First-principles data

When cubic PbTiO3 is calculated with B3LYP, the calculated band gap is 3.11 eV.
When orthorhombic Mo3ReSe8 [Pmm2, no. 25] (in the unit cell of Mo3ReS8) is calculated with PBEsol, the calculated band gap is 0.00 eV.
We ran r²SCAN+D3(BJ) on monoclinic W3NbS4Te4 [Pm, no. 6] ((010) biaxial strain, ε = +2.4%) and found that its calculated band gap is 0.00 eV.
We ran HSE06 on GeSi3O8 [P3] and found that its calculated band gap is 6.71 eV.
We ran BLYP on tetragonal MnCoS [P4/nmm, no. 129] and found that its calculated band gap is 0.00 eV.
We ran HSE06@PBE on NaCl-type LiH (-1% [111] uniaxial strain) and found that its calculated band gap is 3.98 eV.
When zinc-blende ZnTe is calculated with LDA, the calculated band gap is 0.84 eV. Experimentally, it has a band gap of 2.28 eV (zincblende, 300 K).
When orthorhombic BiTaO4 [Cmmm, no. 65] (in the unit cell of BiVO4) is calculated with HSEsol, the calculated band gap is 2.15 eV. Experiment gives unstrained BiTaO4 (phase not stated) a band gap of 2.7 eV.
When tetragonal SrHfCu2Sb4 [P4mm, no. 99] is calculated with PBE, the calculated band gap is 0.00 eV.
When tetragonal Hf2Ni2Sn [P4/mbm, no. 127] is calculated with PBEsol, the calculated band gap is 0.00 eV.
We ran GLLB-SC on trigonal Se (-2.25% [11-20] uniaxial strain) and found that its calculated band gap is 1.43 eV. In the lab, unstrained Se (P3121) shows a band gap of 1.8 eV (0 K).
When orthorhombic KScHf2O6 [Amm2, no. 38] (pressurized to 5 GPa) is calculated with PBEsol, the calculated band gap is 3.50 eV.
When tetragonal Li4SrSe2Br2 [P4/mmm, no. 123] (-1.5% [110] uniaxial strain) is calculated with HSE06@PBE, the calculated band gap is 3.74 eV.
When tetragonal CoFe [P4/nmm, no. 129] is calculated with PBEsol, the calculated band gap is 0.00 eV. Measurements on CoFe (phase not stated) find a band gap of 0 eV (metallic, no gap).
When orthorhombic BeZn2 [Amm2, no. 38] is calculated with r²SCAN+rVV10, the calculated band gap is 0.00 eV.
When tetragonal WRuN [P4/nmm, no. 129] (-2.4% [100] uniaxial strain) is calculated with vdW-DF-cx, the calculated band gap is 0.00 eV.
When cubic SrTiO3 [Pm-3m] (-3% uniaxial strain along [111]) is calculated with HSE06, the calculated band gap is 3.21 eV. In the lab, unstrained SrTiO3 (Pm-3m) shows a band gap of 3.2 eV (bulk).
We ran HSE06 on an isolated sheet of BiSb3Se2Te4 and found that its calculated band gap is 1.04 eV.
When monoclinic RbMg4ScAs4 [P2/m, no. 10] ((001) biaxial strain, ε = +3%) is calculated with HSE03, the calculated band gap is 0.94 eV.
When rutile HfO2 [P4_2/mnm, no. 136] ((001) biaxial strain, ε = -3%) is calculated with PBE, the calculated band gap is 4.10 eV. Experiment gives unstrained HfO2 (phase not stated) a band gap of 5.68 eV (approximate value).
We ran HSE06 on monoclinic Hf3SiO8 [P2/m, no. 10] and found that its calculated band gap is 4.69 eV.
We ran r²SCAN0 on rhombohedral Ga4P2AsSb [R3m, no. 160] (in the unit cell of In4P2AsSb) and found that its calculated band gap is 0.00 eV.
We ran HSE06@PBE on triclinic Na5H7Se4O18 [P-1, no. 2] ((010) biaxial strain, ε = +2.4%) and found that its calculated band gap is 5.63 eV.
When lisitsynite (KBSi2O6) (pressurized to 3 GPa) is calculated with r²SCAN+D3(BJ)-ATM, the calculated band gap is 6.48 eV.